With HSE06, we obtain for TlNbOF4(1 0 0) (space group C2, monoclinic) (4.6 Å thin film) an electron affinity χ of 3.59 eV.
With PBEsol, we obtain for intermetallic Co2NiAgAl4(1 0 0) (space group Cmmm, orthorhombic) (12.1 Å thin film) a γ_surf of 1.98 J/m².